At the r2SCAN meta-GGA level, the (110) facet of pyrite-type MgO2 (d_slab = 5.1 Å) shows an electron affinity χ of 2.38 eV.
At the DFT (PBEsol) level, the (110) facet of VCsS3 [P-1] (d_slab = 9.9 Å) shows an electron affinity χ of 3.76 eV.